According to RPBE//r²SCAN+rVV10, the reaction O-H* + SiMe3(OEt) → O-SiMe2(OEt)* + CH4 (first ligand exchange) on amorphous SiO2 with 4.1 OH per nm² (1.45 nm² cell) (remark: not checked against measurements; one patch of a glass that a learned potential made) has an adsorption energy of the reactant before it reacts (negative values mean binding) of 0.10 eV, an E_rxn (separated products vs. separated reactants) of -1.07 eV, an energy of reaction from isolated reactants to isolated products, at the best site identified of -1.33 eV, a reaction energy ΔE, separated reactants → adsorbed products (before desorption) of -0.99 eV and an energy of desorption of the gaseous product of -0.07 eV.
At the r²SCAN+rVV10 level, the reaction H2O(g) → OH* + H* (dissociative adsorption) at two neighbouring atoms of a step's edge (bare Si and bare Si) on otherwise H-covered Si(001)-2×1 with unrebonded SB steps (4.73 nm² cell) (remark: not checked against measurements) shows an adsorption energy of the reactant before it reacts (negative values mean binding) of -0.89 eV and a reaction energy relative to the separated reactants of -2.90 eV.